Calculated properties

Calculations on monoclinic (P21/c) Hf0.5Zr0.5O2 with Sc on 6.25% of the cation sites and compensating vacancies on 1.56% of the O sites (clamped to the polar phase's (111) plane at +3% biaxial strain, in its own lowest orientation, one quasi-random Hf15Zr15Sc2O63 cell) with r2SCAN+rVV10 yield an average QTAIM atomic charge of Sc of 2.11 e, an average QTAIM atomic charge of Hf of 2.72 e, an average QTAIM atomic charge of Zr of 2.68 e and an average QTAIM atomic charge of O of -1.35 e.

With r2SCAN+rVV10, we obtain for tetragonal (P42/nmc) ZrO2 with Sc on 6.25% of the cation sites and compensating vacancies on 1.56% of the O sites (clamped to the polar phase's (111) plane at -2% biaxial strain, in its own lowest orientation, one quasi-random Zr30Sc2O63 cell) an average QTAIM atomic charge of Sc of 2.12 e, an average QTAIM atomic charge of Zr of 2.69 e and an average QTAIM atomic charge of O of -1.35 e.